Computed values

Sn₂LiN₃ [Cmc2₁, no. 36], (110) face by DFT-r2SCAN → γ_surf 1.33 J m⁻²
Pd₃Ni₂ [P4/mmm, no. 123], (001) face by DFT-r2SCAN → γ_surf 1.67 J m⁻²